Simulation summary

Compound & Space group & Case & Theory & Atomic volume [Å³/atom] \\
\hline
Hf$_2$Cu$_7$ & C2/m, #12 & ISPIN = 1 & r2SCAN & 13.5 \\